Formula  System  Theory  Remark  Binding energy Eb of the aluminum 2p3/2 level with respect to the vacuum level of the surface without adsorbates (calibrated to one measured line) [eV]
AlN(0001) surface with three F atoms per four surface Al atoms  surface Al atom (bonded to 3 N; 1.8 Å below the adsorbate-free surface's top heavy atom; one of 2 alike) beside intact adsorbed aniline, areal coverage of 1.00 per square nanometer  r2SCAN ΔSCF on r2SCAN+rVV10 geometries  its lab check passed, but had no case like this; the slab has an unscreened polarization field; the slab's own field lowers the top's lines by roughly 0.55 eV against the substrate's; its calibration, in a metal, may not carry over; a bond of the surface opens  80.60
hydroxyl-covered α-Al₂O₃(1-102) bearing 4.1 bridging and 4.1 terminal OH per nm²  surface Al atom (bonded to 5 O, and to O of the adsorbate; 1.7 Å below the adsorbate-free surface's top heavy atom) beside intact adsorbed acetic acid, areal coverage of 0.82 per square nanometer  HSE06 ΔSCF on r2SCAN+rVV10 geometries  its calibration, in a metal, may not carry over; a bond of the surface opens  78.88